Computed values

With r²SCAN, we obtain for Eu2Au4GaGe3 (P-4m2, #115) a ΔHf of -0.6 eV/atom.
With GGA-PBEsol, we obtain for TaRu4Ge3 (I4/mmm, #139) a ΔHf of -0.3 eV/atom.
Calculations on SnPtO4 (I41md) with MACE-MPA-0 (machine-learned potential) yield a ΔHf of -1.2 eV/atom.
With WC, we obtain for Pt2PdTeSe5 (Cm, #8) a ΔHf of -0.4 eV/atom.
With GGA-PBEsol, we obtain for Mg2SiO4 (Cmc21) a ΔHf of -2.8 eV/atom. When Mg2SiO4 (olivine, Pnma) is measured, the formation enthalpy is -2175.7 kJ/mol (298.15 K).
With r2SCAN+D3(BJ), we obtain for VHfTaS6 (R-3) (R-3 order with 100% unlike pairs) a ΔHf of -1.4 eV/atom.
With r²SCAN, we obtain for Mo3Ga2 (P4/mbm, #127) a ΔHf of 0.0 eV/atom.
Calculations on Fe6CoSi (P4/mmm, #123) with r²SCAN (remark: doubtful: it includes the strain energy of another functional's geometry) yield a ΔHf of -0.1 eV/atom.
Calculations on Lu2TaNbN4O2 (Pm) with LAK (remark: doubtful: it includes the strain energy of another functional's geometry) yield a ΔHf of -2.1 eV/atom.
Calculations on Pt3Ge (P63/mmc, #194) with r2SCAN+rVV10 yield a ΔHf of -0.1 eV/atom.
Calculations on Na2CdGeSe2Te2 (Fmm2, #42) with SevenNet-0 (machine-learned potential) yield a ΔHf of -0.6 eV/atom.
With r²SCAN, we obtain for Rb2Pb2AsP (R3m, #160) a ΔHf of -0.4 eV/atom.
With GGA-PBEsol, we obtain for γ-Ti3O5 (C2/c) a ΔHf of -3.1 eV/atom. Experimentally, Ti3O5 (C2/m) has a formation enthalpy of -2450 kJ/mol (298 K).
With r²SCAN, we obtain for PbSn4Te5 (C2/m, #12) a ΔHf of -0.3 eV/atom.
Calculations on In3PBi2 (P4/mmm, #123) with OFR2 (remark: doubtful: it includes the strain energy of another functional's geometry) yield a ΔHf of 0.1 eV/atom.
With GGA-PBEsol, we obtain for WCo4Ga3 (P4/mmm, #123) a ΔHf of -0.3 eV/atom.